crystal & symmetry & functional & result \\
\hline
TiRh2Cu & Pmmn & r²SCAN & mean Bader basin volume (Ti) 8.9 Å³; mean Bader basin volume (Rh) 17.0 Å³; mean Bader basin volume (Cu) 11.2 Å³ \\
Sn3In3Mg2 & Pmmm, #47 & r²SCAN & mean Bader charge (Mg) 1.45 e; mean Bader charge (In) -0.22 e; mean Bader charge (Sn) -0.75 e \\
ZnGa5Sn & P4/mmm & r²SCAN & reflectance (450 nm) 86 %; reflectance (550 nm) 87 %; reflectance (633 nm) 89 %; reflectance (650 nm) 89 % \\
NaTl3Pu2Se6 & C2/m & r2SCAN+rVV10 & hole mass (at 10° from the normal to the ab plane) 0.92 m_e; hole mass (along b) 1.6 m_e; hole mass (at 10° from a) 5.7 m_e \\